According to DFT (r2SCAN), a 2D sheet of TaMoS4 (tantalum molybdenum sulfide) has a density of states within about 0.4 eV of the Fermi level of 0.386 states/eV per atom and a highest zone-centre vibration of the computed cell of 406.8 cm⁻¹.
According to rVV10, ordered Hf0.5Ti0.5Si2 (space group P2/c) has a density of states within about 0.4 eV of the Fermi level of 0.334 states/eV per atom.
At the DFT-PBEsol level, a neutral V_N center in TiN (titanium nitride) (space group I4/mmm) (biaxial ε∥ = -4.5% on (001), 32 atoms/cell) shows a density of states within about 0.4 eV of the Fermi level of 0.368 states/eV per atom.
At the DFT-PBE level, a neutral V_Zr center in ordered Zr0.5Ti0.5N (space group R-3m) (periodic cell with 28 atoms) shows a density of states within about 0.4 eV of the Fermi level of 0.304 states/eV per atom.
According to DFT (LDA), Rh6B2Sn5 (space group P-62m) has a density of states within about 0.4 eV of the Fermi level of 0.312 states/eV per atom.
According to DFT (r2SCAN), Pb2SnCGe2 (space group P3m1) has a density of states within about 0.4 eV of the Fermi level of 0.227 states/eV per atom.
At the DFT (LDA) level, an O_N center (site 1 of 3) in ordered Hf0.6Zr0.4N (space group R-3m) (O doping level: 20%) shows a density of states within about 0.4 eV of the Fermi level of 0.334 states/eV per atom.
At the DFT-PBEsol level, Pd (remark: doubtful) shows a density of states within about 0.4 eV of the Fermi level of 1.577 states/eV per atom.
At the r²SCAN+rVV10 level, a Br_S center in MoTiS2Te2 (space group P-6m2) (1 in every 8 substituted) (remark: doubtful) shows a density of states within about 0.4 eV of the Fermi level of 0.683 states/eV per atom.
At the RPBE level, HfZrTiN3 (hafnium zirconium titanium nitride) (space group Fmm2) shows a density of states within about 0.4 eV of the Fermi level of 0.369 states/eV per atom.
At the DFT-PBE level, a neutral O_i center in PbRu3O8 (lead ruthenium oxide) (space group Cmmm) (periodic cell with 24 atoms) shows a density of states within about 0.4 eV of the Fermi level of 0.627 states/eV per atom.
At the DFT (r2SCAN) level, a Sb_Ge center (next to 2 Ge and 6 Pt) in ordered PtGe0.375Si0.625 (space group Pm) (1 in every 6 substituted) shows a density of states within about 0.4 eV of the Fermi level of 0.274 states/eV per atom.
According to rSCAN, a neutral V_C center (next to 4 W) in WSiC2 (space group P3m1) (periodic cell with 32 atoms) has a density of states within about 0.4 eV of the Fermi level of 0.272 states/eV per atom.
At the DFT (r2SCAN) level, a neutral W_Ta center in WTaS3Se (space group P3m1) (periodic cell with 24 atoms) (remark: doubtful) shows a density of states within about 0.4 eV of the Fermi level of 0.245 states/eV per atom.
According to DFT (r2SCAN), Bi substituting for Hf in Ti3HfCN3 (space group R3m) (1 in 4) has a density of states within about 0.4 eV of the Fermi level of 0.346 states/eV per atom.
At the WC level, a Fe_W center (site 1 of 2) in Zr2W2C3 (zirconium tungsten carbide) (space group R3m) (1 in every 8 substituted) shows a density of states within about 0.4 eV of the Fermi level of 0.393 states/eV per atom, a spin polarisation near the Fermi level of -7.70 %, a net spin moment of the cell of 2.234 μB and a largest spin moment on one atom of 2.124 μB.
At the DFT-PBEsol level, WTi3C4 (tungsten titanium carbide) (space group R-3m) shows a density of states within about 0.4 eV of the Fermi level of 0.281 states/eV per atom.
At the PBE+D4 level, a neutral Sb-on-Al antisite in In3AlN3Sb (space group Pmm2) (32-atom cell) shows a density of states within about 0.4 eV of the Fermi level of 0.144 states/eV per atom.
According to DFT-PBE, TaWSTe3 (space group Pm) (remark: doubtful: it relaxed to a cell whose proportions differ from the given one's by over 8%) has a density of states within about 0.4 eV of the Fermi level of 0.399 states/eV per atom.
According to DFT-PBE, CSi9 (space group I-4m2) has a density of states within about 0.4 eV of the Fermi level of 0.062 states/eV per atom.
At the DFT (r2SCAN) level, Nb2HfCN2 (space group C2/m) shows a density of states within about 0.4 eV of the Fermi level of 0.353 states/eV per atom.
At the DFT-PBE level, Ta5NbN3 (tantalum niobium nitride) (space group Cm) shows a density of states within about 0.4 eV of the Fermi level of 0.378 states/eV per atom.
According to DFT-PBEsol, a neutral V_Sb center in SrHfSb2 (strontium hafnium antimonide) (space group R-3m) (periodic cell with 28 atoms) has a density of states within about 0.4 eV of the Fermi level of 0.382 states/eV per atom.
At the DFT (r2SCAN) level, a Co_Cu center in Al-Cu compound Al2Cu (space group P-3m1) (1 in every 9 substituted) (remark: doubtful) shows a density of states within about 0.4 eV of the Fermi level of 0.283 states/eV per atom.